Relaxed structures from a DFT study of a Si vacancy near the interface of Si2N2O on Si(001)

They can include metastable forms and reference structures, such as a clean host or a free molecule. Learned potentials proposed many of the starting structures, and made any amorphous part.

A periodic cell (H8N50O25Si160, charge +3, net moment 1 μB), relaxed in HSE06:
243
Lattice="11.5491 0 0 0 11.5491 0 -0.0578 0.2343 28.0609" pbc="T T T"
O 7.348 7.482 0.104
N 11.324 0.235 0.176
N 3.499 3.327 0.376
Si 9.498 3.919 0.713
Si 6.551 11.498 0.664
Si 1.378 0.335 0.886
Si 5.092 3.693 0.932
Si 5.888 7.633 0.854
Si 1.362 7.764 0.901
Si 9.706 0.107 0.974
Si 10.476 7.812 0.998
Si 2.077 4.027 1.135
Si 1.894 9.805 2.04
Si 5.812 1.808 2.132
Si 9.624 5.874 2.085
Si 5.957 9.65 2.097
Si 5.592 5.713 2.192
Si 9.531 2.076 2.254
Si 9.76 9.679 2.253
Si 1.68 2.093 2.416
Si 1.924 5.985 2.365
Si 7.648 5.813 3.438
Si 3.897 9.766 3.364
Si 3.809 1.909 3.483
Si 7.633 1.987 3.589
Si 11.475 5.776 3.586
Si 7.785 9.629 3.555
Si 0.096 9.754 3.608
Si 11.365 2.036 3.735
Si 3.831 5.929 3.683
Si 3.833 0.042 4.883
Si 3.835 3.882 4.859
Si 7.675 3.944 4.891
Si 7.686 7.706 4.896
Si -0.01 7.765 4.899
Si 3.869 7.903 4.9
Si 7.704 11.58 4.908
Si 11.52 0.075 5.009
Si 11.486 3.951 5.037
Si 5.762 0.064 6.243
Si 5.748 3.937 6.232
Si 1.928 7.787 6.248
Si 1.932 0.072 6.285
Si 1.935 3.892 6.254
Si 9.551 3.932 6.317
Si 5.774 7.808 6.277
Si 9.61 7.755 6.266
Si 9.584 11.598 6.322
Si 1.926 1.996 7.632
Si 5.768 2.012 7.589
Si 9.591 1.997 7.65
Si 1.945 5.83 7.583
Si 5.741 5.847 7.611
Si 1.906 9.695 7.632
Si 5.77 9.726 7.643
Si 9.599 5.845 7.654
Si 9.587 9.675 7.657
Si 0.019 5.809 8.946
Si -0.008 2.004 8.978
Si 3.854 2.027 8.961
Si 7.663 2.014 8.991
Si 3.828 5.827 8.983
Si 7.665 5.845 8.984
Si -0.014 9.681 8.987
Si 3.834 9.708 8.99
Si 7.67 9.709 9.02
Si 3.842 0.127 10.316
Si 11.524 0.086 10.322
Si 0.006 7.721 10.291
Si 3.831 7.758 10.308
Si 7.665 7.762 10.328
Si 7.702 0.115 10.36
Si -0.011 3.909 10.361
Si 3.821 3.908 10.371
Si 7.698 3.917 10.37
Si 9.626 7.723 11.615
Si 1.923 0.138 11.674
Si 5.743 3.938 11.73
Si 5.737 7.71 11.664
Si 1.915 7.76 11.659
Si 5.74 11.624 11.699
Si 9.63 11.645 11.715
Si 1.908 3.947 11.776
Si 9.628 3.907 11.75
Si 5.754 9.649 12.949
Si 9.642 9.646 12.93
Si 1.877 9.734 12.928
Si 6.02 2.004 13.001
Si 9.581 5.868 13.05
Si 1.691 2.01 13.09
Si 9.707 1.986 13.143
Si 5.761 5.835 13.108
Si 1.902 5.899 13.104
Si 7.698 9.525 14.199
Si 3.795 9.665 14.226
Si -0.001 9.827 14.283
Si 11.486 6.002 14.391
Si 3.843 5.835 14.471
Si 7.685 5.776 14.458
Si 7.781 1.946 14.563
Si -0.003 2.062 14.753
Si 7.695 11.352 15.574
Si 7.62 7.742 15.73
Si 11.516 8.003 15.672
Si 3.758 7.828 15.767
Si 7.814 3.912 15.912
Si 0.004 4.225 15.874
Si 11.437 11.49 15.942
Si 3.831 10.973 16.089
Si 3.814 4.258 16.204
Si 9.556 8.227 16.934
Si 5.972 10.64 16.966
Si 1.805 7.874 17.126
Si 5.677 8.13 17.08
Si 9.37 11.121 17.19
Si 5.904 3.658 17.255
Si 9.725 4.436 17.334
Si 1.758 11.077 17.332
Si 1.773 4.699 17.383
O 9.279 1.002 18.012
N 1.839 9.434 18.024
N 1.64 6.341 18.068
N 9.096 9.597 18.053
N 6.082 2.185 18.265
H 10.052 3.342 18.266
O 5.324 7.222 18.416
O 1.503 3.504 18.482
Si 9.768 6.594 18.498
N 1.935 0.664 18.61
N 6.316 4.676 18.639
Si 6.156 0.501 18.771
N 8.248 7.173 19.082
Si 1.729 2.219 19.438
Si 5.503 5.954 19.448
Si 8.854 1.455 19.506
Si 6.648 3.247 19.526
Si 8.291 8.859 19.498
N 4.85 11.207 19.603
Si 3.312 0.343 19.735
Si 1.094 6.571 19.74
N 10.998 7.045 19.684
Si 1.629 9.453 19.742
N 7.498 0.484 19.893
H 7.877 6.693 19.898
O 6.803 9.399 19.917
N 3.372 2.051 19.963
N 8.252 3.014 19.968
N 4.107 5.12 20.004
O 0.053 9.659 20.059
O 10.134 1.163 20.445
N 2.091 7.914 20.374
N 2.511 10.633 20.623
Si 4.118 3.405 20.678
O 5.709 3.103 20.85
N 1.343 5.303 20.794
O 6.269 6.476 20.834
Si 10.823 8.407 20.756
Si 5.512 10.01 20.768
N 0.809 2.488 20.939
N 9.205 8.794 20.959
Si 3 5.466 21.256
N 4.725 8.588 21.435
Si 7.494 0.341 21.613
Si 10.848 2.061 21.598
Si 8.443 3.266 21.691
O 10.053 3.491 21.78
Si 1.34 3.893 21.806
Si 3.079 8.131 21.832
N 3.058 3.872 21.887
N 6.021 11.144 21.994
H 7.7 4.441 22.122
Si 5.901 7.448 22.121
O -0.041 8.2 22.209
Si 2.422 10.781 22.305
N 8.709 10.98 22.354
N 8.048 1.773 22.492
N 3.064 6.578 22.522
Si 8.668 9.298 22.506
O 3.614 0.191 22.717
N 7.147 8.491 22.751
O 1.077 11.43 22.857
N 2.597 9.261 23.007
Si 5.128 0.333 23.232
N 10.755 1.423 23.218
Si 9.144 0.72 23.416
N 5.167 2.042 23.398
H 6.045 2.539 23.441
N 0.796 4.256 23.442
N 5.379 6.389 23.474
H 6.741 8.857 23.612
Si 11.086 8.079 23.77
Si 0.814 1.093 23.899
O 7.941 6.062 23.872
N 9.719 9.128 23.933
N 2.194 2.138 23.969
Si 3.775 5.975 24.001
N 10.525 6.503 23.957
Si 3.865 2.614 24.308
Si 11.308 5.102 24.425
N 3.487 4.322 24.45
Si 6.525 5.982 24.625
Si 1.883 3.692 24.684
Si 2.184 9.362 24.662
Si 9.2 5.948 24.835
N 5.4 11.36 24.825
N 0.869 8.22 24.86
N 8.527 11.58 24.915
N 9.867 4.36 25.026
H 1.762 10.699 24.955
H 5.189 10.422 25.136
O 6.545 4.491 25.257
Si 9.201 10.045 25.295
N 3.204 6.8 25.408
O 0.563 0.72 25.46
O 6.431 7.137 25.774
O 3.437 9.309 25.763
N 0.69 5.516 25.862
Si 1.51 6.982 25.871
N 4.125 2.084 25.976
Si 5.417 0.986 26.069
O 8.08 9.207 26.133
N 6.864 1.963 26.152
O 8.905 6.693 26.249
N 9.793 1.748 26.34
N 1.632 3.235 26.348
O 10.404 10.502 26.301
Si 8.259 0.994 26.368
Si 10.971 0.485 26.542
Si 9.762 3.443 26.451
Si 6.878 3.629 26.609
Si 7.696 7.719 26.605
Si 3.541 7.948 26.655
Si 2.94 2.433 27.147
Si 0.798 4.42 27.253
N 8.373 3.886 27.377
N 1.981 7.66 27.396
O 5.451 11.68 27.469
O 5.794 4.218 27.612
H 10.012 8.175 27.65
N 10.79 3.993 27.703
O 4.698 8.014 27.747
O 2.41 1.018 27.805
N 8.145 0.302 28.018

A periodic cell (H8N50O25Si160, charge -4), relaxed in HSE06:
243
Lattice="11.5491 0 0 0 11.5491 0 -0.0578 0.2343 28.0609" pbc="T T T"
O 7.338 7.494 0.089
N 11.329 0.226 0.158
N 3.505 3.316 0.349
Si 9.508 3.909 0.743
Si 6.55 11.502 0.688
Si 1.382 0.326 0.894
Si 5.881 7.631 0.871
Si 1.362 7.754 0.917
Si 9.705 0.1 0.984
Si 5.093 3.68 0.955
Si 10.485 7.798 1.022
Si 2.091 4.009 1.146
Si 1.896 9.803 2.043
Si 5.822 1.803 2.135
Si 9.636 5.859 2.099
Si 5.958 9.653 2.095
Si 5.595 5.704 2.194
Si 9.54 2.059 2.259
Si 9.757 9.68 2.259
Si 1.681 2.077 2.416
Si 1.929 5.971 2.37
Si 3.9 9.758 3.384
Si 3.812 1.918 3.503
Si 7.651 5.816 3.453
Si 7.64 1.992 3.607
Si 11.485 5.777 3.608
Si 7.785 9.625 3.57
Si 0.095 9.749 3.624
Si 3.834 5.931 3.701
Si 11.372 2.038 3.752
Si 3.835 0.041 4.904
Si 3.841 3.883 4.887
Si 7.686 3.944 4.916
Si 7.692 7.707 4.919
Si -0.006 7.767 4.927
Si 3.876 7.901 4.933
Si 7.706 11.581 4.925
Si 11.52 0.073 5.031
Si 11.488 3.946 5.062
Si 1.933 0.07 6.319
Si 5.767 0.061 6.276
Si 1.937 3.896 6.294
Si 5.756 3.939 6.268
Si 1.928 7.79 6.287
Si 5.786 7.803 6.313
Si 9.616 7.756 6.3
Si 9.557 3.94 6.361
Si 9.585 11.595 6.356
Si 5.769 2.009 7.629
Si 1.944 5.835 7.631
Si 1.936 1.997 7.676
Si 9.596 1.995 7.694
Si 5.752 5.847 7.654
Si 9.601 5.859 7.699
Si 1.906 9.696 7.679
Si 5.777 9.719 7.681
Si 9.593 9.667 7.695
Si -0.004 2 9.03
Si 3.86 2.023 9.022
Si 7.669 2.006 9.04
Si 0.016 5.811 9.006
Si 3.834 5.818 9.028
Si 7.67 5.832 9.047
Si 3.843 9.714 9.035
Si -0.011 9.704 9.053
Si 7.68 9.713 9.068
Si 0.036 0.096 10.416
Si 3.856 0.114 10.383
Si 7.678 0.104 10.423
Si 0.026 3.909 10.424
Si 3.829 3.914 10.435
Si 7.666 3.906 10.444
Si 0.025 7.732 10.353
Si 3.834 7.755 10.352
Si 7.642 7.76 10.389
Si 9.638 0.123 11.747
Si 9.622 7.725 11.659
Si 1.938 7.784 11.737
Si 5.752 0.15 11.783
Si 1.968 0.257 11.782
Si 5.741 3.81 11.815
Si 1.917 3.856 11.85
Si 9.632 3.867 11.782
Si 5.715 7.709 11.754
Si 5.674 9.69 13.004
Si 9.639 9.662 12.963
Si 1.966 9.795 12.972
Si 5.705 5.764 13.131
Si 9.584 5.842 13.072
Si 1.951 5.862 13.118
Si 9.69 1.975 13.245
Si 5.451 1.962 13.296
Si 2.281 2.056 13.393
Si 7.664 9.543 14.205
Si 0.035 9.843 14.274
Si 11.515 5.98 14.393
Si 3.79 9.78 14.436
Si 7.638 1.919 14.451
Si 7.661 5.749 14.456
Si 0.119 2.053 14.65
Si 3.829 5.727 14.583
Si 7.624 11.371 15.593
Si 7.596 7.729 15.714
Si 3.785 7.794 15.679
Si 0.004 8.004 15.655
Si 3.846 11.67 15.846
Si 7.76 3.848 15.879
Si 0.049 4.176 15.856
Si 11.494 11.516 15.933
Si 3.657 3.815 16.008
Si 9.563 8.227 16.88
Si 5.769 10.656 16.851
Si 5.647 8.16 17.042
Si 1.882 7.869 17.083
Si 9.38 11.122 17.116
Si 5.78 3.649 17.167
Si 1.933 11.093 17.201
Si 9.72 4.413 17.257
Si 1.877 4.667 17.317
O 9.297 0.994 17.996
N 1.916 9.434 17.996
N 9.113 9.593 18.037
N 1.686 6.332 18.053
N 6.06 2.17 18.247
H 10.031 3.38 18.271
Si 9.764 6.58 18.427
O 5.322 7.255 18.434
O 1.506 3.533 18.517
N 1.946 0.648 18.604
N 6.271 4.666 18.602
Si 6.143 0.467 18.666
N 8.264 7.163 19.08
Si 1.741 2.205 19.383
Si 5.491 5.956 19.391
Si 8.304 8.858 19.44
Si 8.832 1.448 19.457
Si 6.614 3.242 19.46
N 11.006 7.043 19.647
N 4.858 11.209 19.607
Si 3.316 0.341 19.69
Si 1.104 6.564 19.669
Si 1.661 9.456 19.676
N 7.485 0.467 19.858
N 8.218 3.002 19.946
H 7.905 6.681 19.896
N 3.364 2.043 19.988
N 4.099 5.134 20.008
O 6.826 9.381 19.955
O 0.091 9.662 20.062
O 10.094 1.172 20.447
N 2.096 7.913 20.362
Si 4.11 3.418 20.647
N 2.538 10.622 20.617
Si 10.843 8.397 20.704
Si 5.51 10.017 20.728
O 5.701 3.118 20.83
N 1.327 5.329 20.798
O 6.253 6.459 20.822
N 0.798 2.49 20.93
N 9.229 8.803 20.925
Si 2.986 5.477 21.238
N 4.727 8.597 21.441
Si 7.483 0.334 21.563
Si 10.833 2.076 21.567
Si 8.41 3.251 21.644
O 10.019 3.492 21.779
Si 1.334 3.901 21.765
Si 3.073 8.134 21.798
N 3.049 3.882 21.877
N 6.021 11.132 21.991
H 7.675 4.42 22.108
Si 5.904 7.447 22.08
O 11.499 8.175 22.187
Si 2.423 10.771 22.28
N 8.693 10.976 22.338
N 8.022 1.766 22.475
N 3.063 6.585 22.517
Si 8.677 9.292 22.456
N 7.175 8.453 22.739
O 1.079 11.425 22.845
O 3.606 11.696 22.794
N 2.575 9.249 22.991
Si 5.14 0.313 23.226
N 10.742 1.422 23.195
H 6.023 2.547 23.333
Si 9.125 0.722 23.385
N 5.163 2.024 23.394
N 0.795 4.261 23.436
N 5.382 6.388 23.467
H 6.797 8.778 23.626
Si 11.085 8.071 23.74
Si 0.799 1.093 23.87
O 7.946 6.041 23.875
N 9.725 9.13 23.905
N 2.187 2.131 23.958
Si 3.773 5.974 23.98
N 10.523 6.498 23.963
Si 3.86 2.603 24.289
N 3.489 4.315 24.441
Si 11.314 5.099 24.43
Si 6.523 5.982 24.615
Si 2.178 9.348 24.639
Si 1.882 3.684 24.665
Si 9.203 5.936 24.838
N 0.865 8.204 24.846
N 5.431 11.359 24.829
N 8.528 11.585 24.9
N 9.873 4.356 25.034
H 1.739 10.674 24.956
H 5.206 10.426 25.142
O 6.541 4.502 25.272
Si 9.206 10.05 25.263
O 0.551 0.719 25.434
N 3.204 6.79 25.403
O 3.438 9.298 25.74
O 6.44 7.149 25.756
N 0.68 5.521 25.874
Si 1.509 6.978 25.872
N 4.119 2.071 25.959
Si 5.427 0.991 26.067
N 6.871 1.971 26.139
O 8.091 9.203 26.106
O 8.901 6.689 26.247
N 9.795 1.747 26.326
N 1.63 3.236 26.331
O 10.412 10.498 26.268
Si 8.261 0.99 26.368
Si 10.974 0.483 26.537
Si 9.765 3.438 26.462
Si 6.883 3.629 26.621
Si 7.698 7.724 26.601
Si 3.538 7.944 26.65
Si 2.937 2.428 27.14
Si 0.805 4.413 27.264
N 8.379 3.885 27.38
N 1.981 7.666 27.389
O 5.459 11.694 27.466
O 5.793 4.205 27.618
N 10.794 3.985 27.703
O 4.705 8.012 27.729
H 10.014 8.173 27.672
O 2.395 1.01 27.779
N 8.147 0.297 27.997

A periodic cell (H16N100O50Si321, charge +2), relaxed in HSE06:
487
Lattice="11.5491 11.5491 0 -11.5491 11.5491 0 -0.0578 0.2343 28.0609" pbc="T T T"
O -4.205 7.481 0.099
O 7.343 7.484 0.098
N -0.222 0.228 0.168
N -0.222 11.776 0.172
N -8.044 14.873 0.374
N 3.506 14.87 0.375
Si -2.046 3.912 0.725
Si -5.006 11.496 0.676
Si 6.545 11.496 0.674
Si -2.047 15.461 0.728
Si -5.665 7.63 0.862
Si 5.884 7.631 0.862
Si 1.361 7.761 0.909
Si -10.169 11.879 0.891
Si 1.381 11.877 0.895
Si -6.449 15.242 0.94
Si 5.102 15.239 0.94
Si 1.36 19.308 0.91
Si -1.074 7.806 1.01
Si -1.845 11.651 0.983
Si 9.704 11.651 0.98
Si -1.074 19.354 1.01
Si 2.081 4.019 1.143
Si 2.082 15.565 1.145
Si -9.654 9.803 2.036
Si 1.896 9.804 2.039
Si -1.926 5.867 2.09
Si -5.587 9.647 2.093
Si 5.962 9.649 2.093
Si -5.732 13.357 2.12
Si 5.818 13.355 2.121
Si -1.926 17.417 2.092
Si 5.587 5.712 2.191
Si 5.587 17.258 2.192
Si -2.018 2.062 2.251
Si -1.791 9.68 2.255
Si -2.016 13.611 2.254
Si -1.791 21.229 2.253
Si 1.675 2.082 2.41
Si 1.922 5.979 2.366
Si 1.676 13.63 2.414
Si 1.922 17.526 2.368
Si -3.905 5.812 3.448
Si -7.65 9.757 3.37
Si 3.9 9.762 3.372
Si -3.906 17.364 3.448
Si -7.742 13.463 3.482
Si 3.809 13.462 3.486
Si -0.073 5.774 3.596
Si -3.763 9.618 3.564
Si 7.786 9.62 3.565
Si 0.095 9.748 3.614
Si -3.918 13.541 3.592
Si 7.632 13.54 3.594
Si -0.073 17.321 3.598
Si 0.095 21.296 3.612
Si -0.186 2.04 3.739
Si 3.827 5.933 3.689
Si -0.185 13.59 3.743
Si 3.827 17.476 3.691
Si -3.875 3.937 4.898
Si -3.865 7.703 4.906
Si -0.012 7.765 4.908
Si -7.682 7.898 4.907
Si 3.868 7.904 4.908
Si -7.72 11.591 4.877
Si -3.846 11.581 4.903
Si 3.831 11.593 4.885
Si 7.701 11.581 4.907
Si -7.713 15.43 4.858
Si 3.836 15.427 4.865
Si -3.873 15.489 4.893
Si -3.865 19.257 4.907
Si -0.014 19.312 4.908
Si -0.035 0.074 5.006
Si -0.069 3.945 5.043
Si -0.031 11.624 5.009
Si -0.066 15.494 5.048
Si -5.789 11.608 6.241
Si -5.803 15.492 6.236
Si 5.746 15.484 6.246
Si -2.001 3.935 6.331
Si 1.933 3.897 6.257
Si -1.941 7.748 6.284
Si -5.778 7.798 6.289
Si 1.925 7.793 6.261
Si 5.771 7.811 6.29
Si -9.622 11.617 6.283
Si -1.967 11.595 6.325
Si 1.929 11.622 6.293
Si 5.761 11.613 6.252
Si 9.582 11.595 6.328
Si 1.934 15.441 6.267
Si -2.003 15.488 6.33
Si -1.942 19.302 6.286
Si 1.925 19.329 6.259
Si 1.942 5.832 7.592
Si 5.74 5.848 7.62
Si -5.783 9.721 7.646
Si 1.903 9.701 7.65
Si -9.626 13.546 7.63
Si 1.928 13.546 7.648
Si -5.783 13.56 7.586
Si 5.765 13.559 7.606
Si 1.943 17.374 7.603
Si 5.738 17.389 7.63
Si 1.897 21.243 7.637
Si -1.96 5.84 7.676
Si -1.96 9.675 7.668
Si 5.765 9.728 7.659
Si 9.575 9.677 7.675
Si -1.958 13.546 7.654
Si 9.581 13.544 7.658
Si -1.953 17.393 7.676
Si -0.011 2.002 8.981
Si -3.892 5.827 9.014
Si 0.017 5.813 8.961
Si 3.825 5.837 8.989
Si -7.72 9.701 8.991
Si -3.883 9.704 9.026
Si -0.016 9.694 9.011
Si 3.833 9.722 9.012
Si 7.662 9.725 9.048
Si -7.698 13.576 8.96
Si -3.891 13.559 8.992
Si -0.015 13.552 8.991
Si 3.852 13.573 8.99
Si 7.662 13.555 9.012
Si 0.014 17.348 8.971
Si -3.894 17.402 9.005
Si 3.826 17.363 9.005
Si -0.017 21.23 9.002
Si 0.01 7.727 10.309
Si -3.891 7.756 10.34
Si 3.828 7.763 10.322
Si 11.516 11.639 10.335
Si -7.713 11.671 10.313
Si 0.003 19.268 10.309
Si 3.827 19.302 10.317
Si -0.019 3.906 10.369
Si 7.648 7.771 10.352
Si -0.008 11.645 10.355
Si -3.853 11.661 10.363
Si 3.843 11.678 10.362
Si 7.663 11.669 10.405
Si -7.731 15.463 10.368
Si -3.857 15.462 10.376
Si 0.003 15.451 10.39
Si 3.822 15.454 10.411
Si 7.666 15.451 10.409
Si -1.928 7.725 11.623
Si -1.932 19.278 11.627
Si -5.817 7.702 11.677
Si 5.722 7.738 11.696
Si 1.919 7.776 11.68
Si -5.818 11.626 11.7
Si -9.625 11.692 11.682
Si -1.929 11.652 11.718
Si 1.919 11.718 11.717
Si 9.622 11.652 11.725
Si -5.816 15.486 11.734
Si 1.917 19.298 11.674
Si -1.928 3.899 11.759
Si 1.907 3.948 11.777
Si 5.732 11.678 11.771
Si 5.737 15.428 11.788
Si -1.931 15.45 11.755
Si 1.901 15.451 11.811
Si -5.803 9.648 12.949
Si -1.904 9.651 12.933
Si -1.926 21.201 12.943
Si 1.876 21.282 12.931
Si 5.696 9.68 12.988
Si 1.912 9.751 12.951
Si -5.598 13.552 13.016
Si 1.727 2.017 13.103
Si -1.97 5.864 13.055
Si 1.909 5.898 13.106
Si -5.798 17.385 13.109
Si -1.972 17.413 13.053
Si 1.92 17.424 13.111
Si 5.747 17.363 13.109
Si -1.87 1.985 13.164
Si -1.876 13.534 13.156
Si 1.896 13.549 13.254
Si 5.733 13.559 13.25
Si -3.855 9.53 14.194
Si 7.669 9.543 14.203
Si -7.758 9.652 14.235
Si 3.774 9.706 14.338
Si 0.008 9.836 14.277
Si -0.007 21.37 14.28
Si -0.059 6.005 14.39
Si -0.057 17.539 14.384
Si -3.872 5.767 14.458
Si 3.844 5.819 14.481
Si -3.803 13.495 14.543
Si 7.751 13.49 14.533
Si -3.872 17.337 14.457
Si 3.85 17.352 14.503
Si -0.009 2.061 14.736
Si 3.797 13.539 14.71
Si -0.025 13.594 14.696
Si -3.853 11.358 15.567
Si 7.659 11.365 15.592
Si -3.923 7.741 15.719
Si 3.766 7.814 15.726
Si -0.02 8.013 15.668
Si -3.953 19.304 15.73
Si 3.767 19.355 15.744
Si -0.034 19.541 15.666
Si -3.734 3.892 15.905
Si 0.008 4.22 15.867
Si 3.801 11.444 15.913
Si -0.097 11.499 15.945
Si -3.748 15.459 15.896
Si -0.003 15.743 15.85
Si -0.119 23.04 15.933
Si -7.709 10.981 16.09
Si 3.807 15.557 16.09
Si 3.799 4.185 16.17
Si -1.986 8.232 16.919
Si 5.845 10.686 16.899
Si -2.002 19.774 16.913
Si -5.57 10.64 16.961
Si 1.843 7.881 17.099
Si -5.873 8.13 17.066
Si 5.649 8.172 17.058
Si 1.821 19.403 17.098
Si -2.163 11.127 17.171
Si 9.353 11.119 17.174
Si -5.657 15.203 17.237
Si 5.894 15.207 17.237
Si -1.826 4.436 17.322
Si -9.797 11.079 17.32
Si 1.837 11.11 17.271
Si -1.826 15.979 17.31
Si 1.796 16.187 17.333
Si 1.784 4.691 17.366
N 1.905 9.454 17.989
N -2.456 9.602 18.041
N 9.1 9.591 18.048
O 9.292 12.549 18.008
O -2.278 12.554 18.007
N 1.68 17.848 18.033
N 1.857 20.977 18.006
N 1.653 6.337 18.052
H -1.493 3.36 18.274
N -5.468 13.734 18.262
N 6.086 13.734 18.26
H -1.513 14.897 18.263
O -6.225 7.225 18.411
O 5.324 7.248 18.413
O 1.501 3.506 18.483
Si -1.782 6.597 18.479
O 1.493 15.042 18.482
Si -1.781 18.137 18.468
N -9.618 12.209 18.61
N 1.939 12.208 18.613
N -5.245 16.229 18.624
N 6.31 16.226 18.629
Si 6.156 12.038 18.734
Si -5.391 12.051 18.763
N -3.297 7.177 19.081
N -3.29 18.71 19.084
Si 1.726 2.219 19.431
Si 5.498 5.971 19.423
Si 1.731 13.755 19.431
Si 5.502 17.502 19.435
Si -3.251 8.866 19.482
Si 8.298 8.853 19.482
Si -2.699 13.008 19.497
Si 8.852 13.001 19.494
Si -4.907 14.805 19.513
Si 6.644 14.795 19.51
N -6.697 11.211 19.604
N 4.858 11.209 19.604
N -0.53 18.586 19.646
Si 1.1 6.573 19.712
N -0.546 7.049 19.667
Si 1.653 9.461 19.697
Si -8.238 11.891 19.727
Si 3.319 11.89 19.722
Si 1.113 18.095 19.697
Si 1.646 20.988 19.721
H -3.665 6.698 19.897
O -4.739 9.4 19.922
O 6.815 9.393 19.923
N -4.053 12.035 19.892
N 7.498 12.025 19.877
H -3.652 18.231 19.902
N 4.104 5.128 19.992
O 0.074 9.656 20.027
N -8.18 13.6 19.961
N 3.374 13.598 19.969
N -3.306 14.566 19.966
N 8.248 14.559 19.963
N 4.108 16.67 20.003
O 0.072 21.193 20.054
N 2.097 7.917 20.352
O -1.423 12.717 20.443
O 10.13 12.715 20.442
N 2.107 19.447 20.351
N -9.03 10.623 20.614
N 2.524 10.628 20.617
Si -0.711 8.414 20.732
Si -7.434 14.963 20.664
Si 4.121 14.953 20.673
Si -0.712 19.935 20.734
N 1.339 5.313 20.786
O -5.283 6.475 20.827
Si -6.034 10.013 20.764
Si 5.516 10.013 20.756
O -5.845 14.661 20.841
O 5.712 14.658 20.844
N 1.345 16.85 20.787
O -5.286 18.023 20.823
N 0.806 2.493 20.934
N -2.329 8.811 20.941
N 0.809 14.035 20.939
N -2.328 20.335 20.944
Si 2.997 5.474 21.242
Si 3.001 17.014 21.251
N -6.82 8.589 21.435
N 4.729 8.591 21.431
Si -0.704 2.064 21.593
Si -4.056 11.892 21.61
Si 7.495 11.884 21.596
Si -0.702 13.613 21.595
Si -3.113 3.259 21.681
Si -3.112 14.813 21.685
O -1.503 3.491 21.779
Si 1.338 3.901 21.796
Si 3.079 8.136 21.813
O -1.502 15.04 21.779
Si 1.344 15.439 21.8
Si 3.081 19.674 21.818
N 3.055 3.88 21.874
N 3.061 15.422 21.885
N -5.527 11.144 21.994
N 6.025 11.14 21.992
H -3.854 4.432 22.12
Si -5.644 7.446 22.112
Si 5.904 7.447 22.107
H -3.853 15.988 22.121
O -0.041 8.202 22.195
O -0.038 19.718 22.194
Si -9.129 10.774 22.295
Si 2.423 10.779 22.294
N 8.712 10.975 22.341
N -2.841 10.982 22.352
N 3.067 6.584 22.51
Si -2.871 9.299 22.491
Si 8.679 9.292 22.488
N -3.506 13.323 22.493
N 8.045 13.314 22.484
N 3.068 18.126 22.517
N -4.387 8.48 22.74
N 7.162 8.476 22.741
O -7.936 11.726 22.721
O 3.615 11.729 22.728
O -10.47 11.434 22.845
O 1.08 11.434 22.846
N -8.963 9.252 22.993
N 2.591 9.258 22.996
N -0.795 1.42 23.211
Si -6.422 11.88 23.231
Si 5.133 11.878 23.229
N -0.796 12.97 23.214
N 0.797 4.259 23.436
Si -2.408 12.27 23.418
Si 9.141 12.263 23.409
N -6.389 13.59 23.391
N 5.163 13.588 23.393
H -5.51 14.085 23.435
H 6.04 14.086 23.437
N 0.799 15.804 23.439
N -6.166 6.387 23.471
N 5.382 6.388 23.467
H -4.772 8.814 23.623
H 6.774 8.817 23.619
Si -0.461 8.077 23.757
Si -0.462 19.615 23.757
Si 0.813 1.092 23.894
O -3.605 6.057 23.87
N -1.825 9.129 23.921
Si 0.813 12.64 23.896
O -3.605 17.602 23.871
N -1.82 20.675 23.916
Si 3.775 5.978 23.992
N -1.023 6.501 23.952
N -9.357 13.688 23.963
N 2.192 13.686 23.967
Si 3.777 17.522 23.998
N -1.026 18.043 23.959
Si -7.686 14.162 24.308
Si 3.864 14.157 24.309
N 3.486 4.323 24.441
Si -0.239 5.1 24.424
N 3.488 15.868 24.449
Si -0.24 16.643 24.427
Si -5.021 5.977 24.623
Si -5.024 17.528 24.621
Si 1.882 3.694 24.682
Si 2.185 9.355 24.652
Si 1.883 15.241 24.688
Si 2.181 20.898 24.651
Si -2.347 5.943 24.834
N 0.871 8.212 24.849
N -6.148 11.363 24.825
N 5.408 11.36 24.823
Si -2.349 17.485 24.838
N 0.871 19.754 24.849
H -9.799 10.685 24.941
H 1.757 10.691 24.944
N -3.025 11.58 24.913
N 8.528 11.576 24.907
N -1.679 4.358 25.026
N -1.68 15.901 25.029
H -6.352 10.424 25.136
H 5.201 10.421 25.133
Si -2.347 10.045 25.287
Si 9.207 10.042 25.283
O -5.003 16.039 25.257
O 6.55 16.037 25.256
N 3.205 6.801 25.401
N 3.206 18.347 25.405
O -10.986 12.264 25.451
O 0.56 12.262 25.453
O -5.115 7.135 25.768
O 6.433 7.138 25.765
O -8.115 9.303 25.751
O 3.437 9.306 25.753
N 0.695 5.511 25.858
Si 1.511 6.979 25.87
N 0.697 17.054 25.86
Si 1.512 18.522 25.872
N -7.424 13.633 25.973
N 4.125 13.628 25.974
O -3.468 9.2 26.117
O 8.088 9.197 26.114
Si -6.13 12.536 26.074
Si 5.421 12.533 26.072
N -4.684 13.513 26.148
N 6.867 13.511 26.145
O -2.644 6.69 26.246
O -2.647 18.232 26.249
N 1.636 3.234 26.345
O -1.14 10.495 26.287
N -1.754 13.292 26.336
N 9.795 13.293 26.329
N 1.636 14.778 26.35
O -1.136 22.045 26.282
Si -3.291 12.539 26.379
Si 8.26 12.537 26.373
Si -1.786 3.438 26.454
Si -0.575 12.028 26.547
Si 10.976 12.03 26.543
Si -1.786 14.985 26.459
Si -3.853 7.716 26.605
Si -4.669 15.177 26.615
Si 6.881 15.174 26.613
Si -3.853 19.264 26.604
Si 3.539 7.949 26.654
Si 3.538 19.497 26.656
Si -8.607 13.98 27.154
Si 2.944 13.975 27.156
Si 0.802 4.415 27.259
Si 0.803 15.96 27.263
N -3.173 3.882 27.378
N 1.979 7.66 27.392
N -3.174 15.43 27.381
N 1.978 19.207 27.394
O -6.098 11.676 27.465
O 5.453 11.674 27.464
O -5.756 15.774 27.609
O 5.794 15.769 27.607
N -0.758 3.992 27.7
O -6.85 8.017 27.74
O 4.699 8.015 27.74
H -1.538 8.172 27.66
N -0.758 15.541 27.704
H -1.537 19.718 27.659
O -9.141 12.561 27.796
O 2.409 12.557 27.8
N -3.408 11.846 28.013
N 8.144 11.845 28.008
